Formula, Case, Method, Remark, Result
"HfO₂(1̄11) (monoclinic, clean surface)", "F atom (in F5W; bonded to W; 1.9 Å above the adsorbate-free surface's top heavy atom; one of 2 alike) of the adsorbed product of the step WF6 → WF5* + F*, adsorption density 0.76 nm⁻²", HSE06 ΔSCF on r2SCAN+rVV10 geometries, "its lab check passed, but had no case like this; the product may have lower forms; less sure, as electrons probably drifted into a level that the hole pulls down", "F 1s core-level binding energy (CLBE, from the surface's pre-adsorption vacuum level, aligned to one measured peak) 690.61 eV"
N_O near the a-HfO₂/a-In₃GaZn₂O₈ interface, "site in the amorphous In₃GaZn₂O₈ film, 0.5 Å off interface 1, bonds to 1 gallium, 1 hafnium and 1 zinc", TASK, one site in one model; a metastable level in HSE06; the glass itself may hold the carrier; includes a wider rearrangement of the stack; not converged with the cell's size; the same calculation in HSE06 missed its lab check, "Et − Ev (+3/+2), a-In₃GaZn₂O₈ 1.53 eV; Et − Ev (+2/+1), a-In₃GaZn₂O₈ 0.71 eV"